Calculated properties

With transition-state theory on rev-vdW-DF2//r2SCAN+rVV10, we obtain for the reaction [C2H3O2]* + Hf(NEtMe)4 → NEtMe* + [C2H3O2]Hf(NEtMe)3 (Hf(NEtMe)4 = tetrakis(ethylmethylamido)hafnium) at a full inhibitor layer of acetic acid (bound by AcOH + OH* → C2H3O2* + H2O; 3.4 per nm²) on amorphous SiO2 with 4.1 OH per nm² (1.45 nm² cell, gas at 10 Pa) (remark: not checked against measurements; an unconfirmed saddle; one patch of a glass that a learned potential made; the slab has a lower form; with estimated vibrations) a log₁₀ of the net reaction rate per surface site (s⁻¹) at 150 °C, side reactions ignored of -8.7, a log₁₀ of the net reaction rate per surface site (s⁻¹) at 250 °C, side reactions ignored of -8.5 and a log₁₀ of the net reaction rate per surface site (s⁻¹) at 350 °C, side reactions ignored of -8.4.